| compound | space group | system | functional | remark | result |
|---|---|---|---|---|---|
| TiW2CrCo8 | P3m1 | - | DFT-r2SCAN | - | density 10.63 g/cm³; mean distance to the nearest neighbour 2.446 Å; lattice constant a 4.713 Å; lattice constant c 7.623 Å; mean distance from the Cr site to its 16 nearest neighbours 2.778 Å |
| RhPtCuAl3 | Pmm2 | on the lattice of NiPtCuAl3 | LAK | - | density of states within about 0.2 eV of the Fermi level 0.476 states/eV per atom |
| SnIrCoMg | F-43m | - | DFT (LDA) | - | energy of formation -0.2 eV per atom |
| CuCr$_5$ | P4/mmm | - | BEEF-vdW | - | volume 12 Å³ per atom |
| MnMg$_6$As$_2$ | P-62m | +1.5% [0001] uniaxial strain | DFT-HSE06 | - | computed band gap 0.0 eV |
| Y$_2$O$_2$Te | I4/mmm | under biaxial strain of +1% in the (110) plane | DFT-r2SCAN | - | lattice constant a 3.934 Å; lattice constant c 12.59 Å; density 5.753 g/cm³; mean distance to the nearest neighbour 2.486 Å; shortest distance from Y to its first shell of neighbours 2.246 Å; longest distance from Y to its first shell of neighbours 2.246 Å |
| Ru$_2$MoNb$_3$ | P4/mmm | under biaxial strain of +1% in the (001) plane | revTPSS | - | density of states within about 0.2 eV of the Fermi level 0.797 states/eV per atom |
| ilmenite-type MgGeO$_3$ | R-3 | -1% [0001] uniaxial strain | r2SCAN+rVV10 | - | mean electron mass 0.35 electron masses |
| ordered NaSe$_{0.5}$S$_{0.5}$ | P6$_3$mc | under biaxial strain of -1.6% in the (10-10) plane | DFT-r2SCAN | - | computed band gap 1.2 eV |
| BaLi4Bi2 | R-3m | - | PET-OMat-S (machine-learned potential) | - | bulk modulus 25 GPa |
| Ag$_2$YbLiP$_2$ | P-3m1 | - | DFT (LDA) | doubtful: differences from other cells or methods may come from unequal k-meshes, smearings or other settings | energy of formation -0.7 eV per atom |
| CaBa$_2$N$_2$ | I4/mmm | - | DFT-PBEsol | - | lowest optical phonon at the zone centre (negative if imaginary) -105.5 cm⁻¹ |